Simulation summary

Fe$_3$NiAl$_4$ (100) surface (P4/mmm), top layer 4 Al, then Fe$_3$Ni and, on the other side, top layer Fe$_3$Ni, then 4 Al by r2SCAN → mean surface energy 2.22 J/m², mean tensile surface stress averaged over directions 1.5 N/m
orthorhombic TiNiSi (100) surface, top layer Ni, then Si and, on the other side, top layer Ti, then Ti by r2SCAN → mean surface energy 2.75 J/m², mean tensile surface stress averaged over directions 1.6 N/m